DFT results

compound & symmetry & system & method & EA [eV] \\
\hline
ZnB9N (0001) surface & R-3m, No. 166 & Zn termination above 3 B, from the bulk band edges & DFT-r2SCAN & 4.27 \\
BiCu2O4 (110) surface & I41/a, No. 88 & O termination above Bi, from the bulk band edges & DFT-r2SCAN & 5.25 \\
BaPdWO6 (11-20) surface & P312, No. 149 & O termination above O, from the bulk band edges & DFT-r2SCAN & 4.90 \\
HfZrSe4 (100) surface & C2/m, No. 12 & 2 Se termination above HfZr, from the bulk band edges & DFT-HSE06 & 5.15 \\
palladium selenite (PdSeO3) & P21/m, No. 11 & (100) surface plane, Se termination above 3 O, from the bulk band edges & DFT-HSE06 & 2.72 \\
Cu2MgSiSeS3 & Cm & (111) surface, ending in Cu over S, from the bulk band edges & DFT-r2SCAN & 3.42 \\
Sr2RhF7 (10-2) surface & P21/c, No. 14 & F termination above 2 F, F and F, from the bulk band edges & DFT-r2SCAN & 4.12 \\
MnSO3·3H2O (10-1) surface & P21/c, No. 14 & H (out of OH) termination above OH, OH, S, O (out of OH), H, O, Mn, OH2, O, O, OH2, Mn, O, H, OH, S, OH, OH, OH, OH, S, OH and H, from the bulk band edges & r2SCAN+U+rVV10 & 1.03 \\